Computed values

crystal  case  method  remark  net Bader charge of the oxygen atom in the ground state [e]  q_Bader(O) with the core hole (hole charge included) [e]  O atomic spin moment (ground state) [μ_B]  site-resolved O spin moment after core-hole creation [μ_B]  increase in the adsorbate's Bader electron population with the core hole (an overestimate of the charge transfer)
α-cristobalite SiO2(101) surface with 4.9 single silanol groups per nm²  O atom (in HORu; bonded to H and Ru; accepting an H bond from O) of the adsorbed product of the step O-Ru(EtCp)* + H2O + H2O → O-Ru(OH)* + EtCpH + H2O (earlier: Ru(EtCp)(dmpd) binds at O-H and loses dmpd as Hdmpd; dmpd = 2,4-dimethylpentadienyl), adsorbed at an areal density of 0.61/nm²  r2SCAN on r2SCAN+rVV10 geometries  the product may have lower forms  -1.20  -0.74  0.13  0.03  0.30